Simulation summary

O6 Pb1 Sn1 Sr2 in Fm$\bar{3}$m, cubic by MACE-MPA-0 (machine-learned potential) => mean atomic volume 14.8 A^3/atom
chalcopyrite ZnSnAs$_2$, (110) surface, 6.2 Å thick film by r²SCAN => E$_{vac}$ − E$_{VBM}$ 5.13 eV
InGaAl2Se6 in R3 by MACE-MPA-0 (machine-learned potential) => enthalpy of formation -0.57 eV/atom
Al2 Ga3 N1 P4 in R3m, rhombohedral by GGA-PBEsol => enthalpy of formation -0.40 eV/atom
C1 Ge1 Si14 in P$\bar{4}$2m, tetragonal, P-on-Si substitution (site 4 of 5), 1 out of 28 by r²SCAN (remark: doubtful) => substitutional energy 0.31 eV
RbTiPBr2 in P-6m2, neutral Cu interstitial, 35-atom cell, from the pure elements by SevenNet-l3i5 (machine-learned potential) (remark: doubtful) => formation energy -0.28 eV
ZB InP, (110) surface, 8.4 Å thick film by SevenNet-l3i5 (machine-learned potential) => surface energy 0.57 J m-2; vs experiment: surface energy 0.86 J/m² (single crystal, (110) face, indentation bend fracture)
ordered Mg$_{0.5}$Zn$_{0.5}$O in R3m, rhombohedral, (11$\bar{2}$0) surface, 8.2 Å thick film by GGA-PBEsol (remark: doubtful: it includes the strain energy of another functional's geometry) => surface energy 1.39 J m-2